Calculated properties

Ra2InRuO6 (space group Fm-3m) was studied in r2SCAN, where its electron occupation of the 2p subshell per oxygen atom equals 5.1 and its mean energy of the filled oxygen 2p states measured from the valence band edge equals -2.44 eV. Y2Mg3In4 (space group Cmce) was studied in r2SCAN, where its real relative permittivity (n² − k²) at 633 nm equals -6.0 and its imaginary part of the dielectric constant at a wavelength of 633 nm equals 22. Co2Pd5Pt4 (space group P2/m) was studied in r2SCAN, where its DOS at E_F with SOC equals 0.98 per eV per atom. Tl5PaS5 (space group C2/m) was studied in r²SCAN+rVV10, where its energy separation ΔE to the next valence band equals 0.02 eV. NbMnP (space group P21/m) was studied in r2SCAN, where its ⟨q_Bader⟩(Nb) equals 1.13 e, its ⟨q_Bader⟩(Mn) equals 0.37 e and its ⟨q_Bader⟩(P) equals -1.50 e. Li3BiBr6 (space group C2) was studied in r²SCAN+rVV10, where its energy separation ΔE to the next valence band equals 0.42 eV. Within r2SCAN, Hf2NbGa (space group P4/mmm) is found to have a first-neighbor distance r(Hf–Ga) of 2.92 Å and a first-neighbor distance r(Hf–Nb) of 2.92 Å. VFeRh14 (space group P4/mmm) was studied in r2SCAN, where its electron occupation of the 3d subshell per vanadium atom equals 3.7, its E_F-referenced center of mass of the occupied V 3d partial DOS equals -2.36 eV, its electron occupation of the 3d subshell per iron atom equals 6.4, its E_F-referenced center of mass of the occupied Fe 3d partial DOS equals -3.65 eV, its electron occupation of the 4d subshell per rhodium atom equals 8.2 and its E_F-referenced center of mass of the occupied Rh 4d partial DOS equals -3.08 eV. Within r²SCAN+rVV10, K4CdBr6 (space group R-3c) is found to have a m*_DOS (electrons) of 0.45 m_0, an effective conduction band density of states (300 K) of 7.5e+18 cm⁻³, an energy separation to the next conduction band of 0.65 eV, a hole effective mass m_p* of 4.5 m_0, a hole density-of-states effective mass of 8.5 m_0 and a VB effective density of states at 300 K of 6.2e+20 cm⁻³. Within r²SCAN+rVV10, C6H10GdN3O11P2 (space group C2/c) is found to have a magnetization of 0.24 T. Within r2SCAN, Ca3In2Sn3 (space group Cmcm) is found to have a DOS at E_F of 0.53 per eV per atom. C8H12O5 (space group P-1) was studied in r²SCAN+rVV10, where its electron m* at 20° relative to the a axis equals 3.3 m_0 and its electron effective mass m_e* at 10° to [110] equals 12 m_0. Ca2Rh3Bi (space group R-3m) was studied in r2SCAN, where its ⟨q_Bader⟩(Ca) equals 1.35 e, its ⟨q_Bader⟩(Rh) equals -0.84 e and its ⟨q_Bader⟩(Bi) equals -0.17 e. Within r²SCAN+rVV10, Tl3Sc3HfSe8 (space group R-3m) is found to have an electron occupation of the 6s subshell per thallium atom of 1.9, a mean energy of the filled thallium 6s states measured from the valence band edge of -5.12 eV, an electron occupation of the 6p subshell per thallium atom of 0.9, an electron occupation of the 3d subshell per scandium atom of 1.6, an electron occupation of the 5d subshell per hafnium atom of 2.6 and an electron occupation of the 4p subshell per selenium atom of 4.7. ordered VFeCoGe0.5Si0.5 (space group P-4m2) was studied in r2SCAN, where its optical reflectivity R at 450 nm equals 63 %, its optical reflectivity R at 550 nm equals 63 %, its optical reflectivity R at 633 nm equals 62 % and its optical reflectivity R at 650 nm equals 61 %. HfGeSe (space group P4/nmm) was studied in r2SCAN, where its unscreened Drude plasma energy equals 2.74 eV, its minimum Drude plasma frequency over polarization directions equals 1.10 eV, its energy of the lowest-lying plasmon equals 20.33 eV, its percentage of solar radiation absorbed by an opaque slab equals 53 %, its daylight transmittance of a 10 nm film equals 33 % and its bandwidth of hyperbolic dispersion equals 0.43 eV.